Calculated properties

Task: estimate the PBEsol on r2SCAN geometries result for interstitially incorporated Mg in amorphous SrTiO3 (Fermi level at mid-gap) (remark: not checked against measurements; a learned potential made the glass).
Answer: equilibrium charge state 2 e

Q: What does optB88-vdW on rev-vdW-DF2 geometries give for an ordered monolayer of the phosphonic acid C8H19O3P (R-PO(OH)2 → RPO3* + H2, R = octyl) on bare Rh(111) (4.6 molecules per nm², 2 per cell) (remark: this kind of calculation missed its lab check; such changes were mostly too negative; noisy by about 0.05 eV)?
A: The change in work function after coating (Δφ) is -1.10 eV.

Task: estimate the HSE result for Mn substituting for W next to O substituting for Se in free-standing single-layer 2H-WSe2 (remark: such values missed their lab check).
Answer: (1+/0) CTL above the VBM 0.00 eV, (1+/0) CTL below the CBM 2.08 eV, (+1/0) charge transition level relative to the vacuum level -5.47 eV, (0/1−) CTL above the VBM 1.23 eV, (0/1−) CTL below the CBM 0.85 eV and (0/-1) charge transition level relative to the vacuum level -4.24 eV

Task: estimate the r2SCAN+rVV10 result for the reaction Ga(C2H5)2* → GaC2H5* + H* + C2H4(g) (β-hydride elimination; the group's β H atom goes to a surface In atom that is bonded to its site) at two bonded surface atoms (In-H and As-Ga(C2H5)2) on otherwise adsorbate-free InAs(110) surface (1.57 nm² cell) (remark: not checked against measurements).
Answer: activation energy E_a 1.73 eV and reverse activation energy from the adsorbed products 0.72 eV

Task: estimate the HSE result for zirconium replacing hafnium adjacent to zirconium replacing hafnium (Zr_{Hf}–Zr_{Hf}) in ferroelectric orthorhombic hafnium oxide (charge -1, spin 1/2, about C1 symmetry, nucleus: Hf with 7 O at 2.05 to 2.21 Å, 3.4 Å from the atom with the most spin) (remark: the electron may be partly the host's own).
Answer: net spin within the atom's Voronoi cell 0.028 electrons and d contribution to the site's PAW-sphere spin magnetisation 0.022 electrons

Q: What does B3LYP-D4/C-PCM give for the transition state in the aqueous oxidation of the Ge-H bond of GeH3-H by peracetic acid with HF (3 further explicit waters, etchant at 1 mol/L, its parts already together, one-step oxidation; at this point: Ge-O forms, H-O forms, Ge-H breaks, O-O breaks and H transfer)?
A: The length of the Ge–H bond to the leaving group is 1.640 Å, the absolute value of the imaginary frequency is 811 1/cm, the interatomic distance r(Ge-O) for the developing bond is 2.992 Å and the attack angle relative to the bond to the leaving group is 7 degrees.

Task: estimate the LAK with a full core hole on r2SCAN geometries result for an O atom (neighbours Zn at 1.87 Å (which has 4 O), Zn at 2.00 Å (4 O), Zn at 2.04 Å (4 O), Zn at 2.05 Å (4 O)) in a-GaZnO (Ga:Zn = 1:5) (defect-free, quenched sample 7, 1 eV broadening, energy scale calibrated to ZnO's measured peak) (remark: such values missed their lab check; a learned potential made the glass).
Answer: X-ray absorption onset E_onset at the O K edge (0.25 Mb criterion) 531.61 eV, absorption-weighted mean photon energy ⟨E⟩ at the O K edge from 528 to 548 eV 538.94 eV, O K-edge XAS peak position (1st of 4 peaks) 533.6 eV, photon energy of O K-edge absorption peak 2 of 4 537.7 eV, O K-edge absorption peak energy (3rd of 4 peaks) 540.6 eV and energy of the 4th of 4 peaks in the oxygen K-edge X-ray absorption spectrum 544.9 eV

Task: estimate the BEEF-vdW on rev-vdW-DF2 geometries result for an ordered monolayer of the carboxylic acid C9H18O2 (R-COOH → RCOO* + ½ H2, R = octyl) on clean NiAl(110) (3.46 molecules per nm², 2 per cell) (remark: this kind of calculation missed its lab check; such changes were mostly too negative).
Answer: change in work function after coating (Δφ) -1.52 eV

Q: What does r²SCAN give for niobium nitride (Fm-3m) (in compression along [100], other stresses relaxed) (remark: in r2SCAN the structure is unstable, or nearly so, even before it's strained)?
A: The (V − V_0)/V_0 at 27% strain in compression is 9.1 % and the (V − V_0)/V_0 at 28% strain in compression is 10.4 %.

Task: estimate the RPBE result for Mo solute at the Σ3 (112)[1-10] STGB in fcc Cu (one solute atom per 0.63 nm²) (remark: only its sign in r2SCAN was checked against measurements).
Answer: Δ(2γ_int) per solute atom in the Rice-Wang model, solute at its most stable site on either fracture surface (negative = embrittling) 0.09 eV

Task: estimate the GGA-PBEsol result for BaZrO3 perovskite containing 1 zirconium vacancy and 2 oxygen vacancies per 8 formula units (lowest arrangement found, stress-free, space group Pm, pseudocubic axes a ≤ b ≤ c) (remark: the same calculation in r2SCAN+rVV10 missed its lab check; the cell is polar, so this may be a frozen ferroelectric's response; its symmetry isn't settled).
Answer: frequency of the soft mode polarized along a 41 1/cm, soft TO mode frequency for E ∥ b 41 1/cm, frequency of the soft mode polarized along c 17 1/cm, soft-mode fraction of the ionic dielectric tensor component ε_ion,aa 0.26, soft-mode fraction of the ionic dielectric constant along b 0.56 and fraction of the c-axis ionic permittivity due to the soft mode 0.17

Q: What does transition-state theory with Eckart tunneling on ωB97M-V//ωB97X-D3(BJ) give for the protolysis reaction IrCl3(g) + HN(CH3)2(g) → Ir(N(CH3)2)Cl2(g) + HCl(g) (remark: this method missed its lab check on rates; needs a change of spin, so may be far slower; overstated, as the saddle lies below the reactants; the pair may be trapped as a complex; strong spin-orbit coupling is left out)?
A: The log_10 P_rxn per collision (triplet PES, T = 100 °C, high-pressure limit) is -1.7, the log_10 P_rxn per collision (triplet PES, T = 200 °C, high-pressure limit) is -2.4, the log_10 P_rxn per collision (triplet PES, T = 300 °C, high-pressure limit) is -2.9 and the log_10 P_rxn per collision (triplet PES, T = 400 °C, high-pressure limit) is -3.1.

Task: estimate the HSE06 (partly with r2SCAN force constants) + T-matrix and Boltzmann transport result for selenium replacing oxygen (Se_{O}) in monoclinic gallium oxide (threefold (two octahedral Ga neighbors) O site, charge +2, Se relaxed off the site, no free-carrier scattering, 1e20 defects/cm³, averaged over directions) (remark: the same calculation in r2SCAN missed its lab check on dopants that give free carriers; the defect's scattering is probably a little low).
Answer: thermal conductivity (lattice part, 200 K) 17.4 W/m-K, thermal conductivity (lattice part, 400 K) 9.29 W/m-K and thermal conductivity (lattice part, 600 K) 6.51 W/m-K

Q: What does r2SCAN+rVV10 give for single Sr atom on S-deficient freestanding monolayer 1T-ZrS2, one S atom removed from the top surface (remark: not checked against measurements; assumes that the spin changes freely)?
A: The permeation barrier through the sheet from the upper side, relative to the adsorption site where the atom lands is 3.64 eV, the penetration barrier from below, relative to the landing site is 3.76 eV and the ΔE‡ for passage through the sheet from the most stable site is 3.84 eV.

Task: estimate the harmonic transition-state theory on RPBE//rev-vdW-DF2 result for the reaction Mo(NH2)(HI)I2* → Mo(NH2)I2* + HI* on Mo/N-terminated β-Mo2N(001) (remark: close to its periodic image, so may depend on the cell's size).
Answer: 200 °C forward rate constant, log10(k/s⁻¹) 12.2, 300 °C forward rate constant, log10(k/s⁻¹) 12.4 and 400 °C forward rate constant, log10(k/s⁻¹) 12.5

Task: estimate the rev-vdW-DF2 result for an ordered monolayer of the thiol C12H23F3S (R-SH → RS* + ½ H2, R = 12,12,12-trifluorododecyl) on bare (111)-oriented nickel surface (3.21 molecules per nm², 1 per cell).
Answer: total number of gauche linkages in the tails 0 per cell, average number of bonds to the surface 3 per molecule and average S(molecule)–Ni(surface) bond distance 2.20 Å